First-principles data

zinc-blende CdTe (F-43m), Au on Cd's site, charge -1, atom: Cd with 4 Te at 2.80 to 2.86 Å, 4.6 Å from the defect; PBEsol ΔSCF on r2SCAN geometries (remark: such values missed their lab check, which had only other elements); EB(Cd 3d) − EB(Cd 3d, perfect crystal) -0.30 eV